formula  symmetry  case  theory  remark  cut-off frequency below which phonon modes account for 50% of the lattice heat conduction [THz]  phonon MFP Λ at κ_cum/κL = 50% [nm]
cubic diamond (C)  -  substitutional cerium dopant (CeC), neutral, 1e20 defects/cm³, 300 K, relaxation-time approximation  PBEsol (partly with r2SCAN force constants) + T-matrix and Boltzmann transport  the same calculation in r2SCAN missed its lab check; from a small supercell, whose images affect the defect strongly  12  120
zinc-blende Ge0.5Si0.5  -  interstitial tungsten atom (W_i), ordered model, neutral, 1e20 defects/cm³, 300 K, relaxation-time approximation  PBEsol (partly with r2SCAN force constants) + T-matrix and Boltzmann transport  the same calculation in r2SCAN missed its lab check; from a small supercell, whose images affect the defect strongly; the real, disordered material conducts heat much less well; the force constants are rough  1.0  910
cubic BAs  -  interstitial fluorine atom (F_i), charge -1, no free-carrier scattering, 1e20 defects/cm³, 300 K, relaxation-time approximation  PBEsol (partly with r2SCAN force constants) + T-matrix and Boltzmann transport  the same calculation in r2SCAN missed its lab check on dopants that give free carriers  4.5  260
4H-SiC  #186  tungsten dopant on a silicon site (WSi), 4H polytype, quasi-cubic (k) Si site, neutral, 2 unpaired electrons, 1e20 defects/cm³, 300 K, relaxation-time approximation  PBEsol (partly with r2SCAN force constants) + T-matrix and Boltzmann transport  the same calculation in r2SCAN missed its lab check; leaves out scattering by the defect's spin or reorientation; from a small supercell, whose images affect the defect strongly  6.0  85
zinc-blende InP  -  interstitial boron atom (B_i), charge +1, no free-carrier scattering, 1e20 defects/cm³, 300 K, relaxation-time approximation  r2SCAN + T-matrix and Boltzmann transport  this method missed its lab check on dopants that give free carriers; the defect's scattering is probably a little low  0.89  500
rutile SnO2  P42/mnm  Er on Sn's site, charge -1, no free-carrier scattering, 1e20 defects/cm³, 300 K, relaxation-time approximation  PBEsol (partly with r2SCAN force constants) + T-matrix and Boltzmann transport  the same calculation in r2SCAN missed its lab check on dopants that give free carriers; the defect's scattering is probably a little low  2.9  51
beta-Ga2O3  -  silicon dopant on a gallium site (SiGa), tetrahedral Ga site, charge +1, no free-carrier scattering, 1e20 defects/cm³, 300 K, relaxation-time approximation  PBEsol (partly with r2SCAN force constants) + T-matrix and Boltzmann transport  the same calculation in r2SCAN missed its lab check on dopants that give free carriers; the defect's scattering is probably a little low  2.1  79
α-Al2O3  R-3c  Mn on Al's site, charge +1, 3 unpaired electrons, no free-carrier scattering, 1e20 defects/cm³, 300 K, relaxation-time approximation  HSE06 (partly with r2SCAN force constants) + T-matrix and Boltzmann transport  the same calculation in r2SCAN missed its lab check on dopants that give free carriers; the defect's scattering is probably a little low; leaves out scattering by the defect's spin or reorientation  4.6  54
ZnInGaO4  #160  silicon dopant on an indium site (SiIn), ordered model, charge +1, no free-carrier scattering, 1e20 defects/cm³, 300 K, relaxation-time approximation  HSE06 (partly with r2SCAN force constants) + T-matrix and Boltzmann transport  the same calculation in r2SCAN missed its lab check on dopants that give free carriers; the defect's scattering is probably a little low; the real, disordered material conducts heat much less well  1.7  210
wurtzite BeO  P63mc  In on Be's site, charge +1, no free-carrier scattering, 1e20 defects/cm³, 300 K, relaxation-time approximation  PBEsol (partly with r2SCAN force constants) + T-matrix and Boltzmann transport  the same calculation in r2SCAN missed its lab check on dopants that give free carriers; the defect's scattering is probably a little low; from a small supercell, whose images affect the defect strongly  10  41
beta-Si3N4  P63/m  interstitial As, charge +2, 1 unpaired electron, no free-carrier scattering, 1e20 defects/cm³, 300 K, relaxation-time approximation  r2SCAN + T-matrix and Boltzmann transport  this method missed its lab check on dopants that give free carriers; the defect's scattering is probably a little low; leaves out scattering by the defect's spin or reorientation; this method makes the pure crystal's conductivity far too high; rough, as an atom is too loosely held to be harmonic  4.5  230
c-In2O3  -  interstitial hydrogen atom (H_i), charge +1, no free-carrier scattering, 1e20 defects/cm³, 300 K, relaxation-time approximation  r2SCAN + T-matrix and Boltzmann transport  this method missed its lab check on dopants that give free carriers; the defect's scattering is probably a little low  1.5  130